DFT results

Task: estimate the DFT (PBE) result for the neutral Zn vacancy (VZn) in lanthanum nickel zinc oxide (La₂NiZnO₆) (R3̄) (vs. pure elements, 40 atoms/cell) (remark: doubtful: it includes the strain energy of another functional's geometry).
Answer: formation energy 4.2 eV